Task: estimate the DFT-r2SCAN result for Sc4Hf3ZrIr4Co4 in #215 (remark: doubtful: it includes the strain energy of another functional's geometry).
Answer: mixing energy relative to ScHfIrCo and ScZrIrCo in the F-43m structure 97.68 meV per atom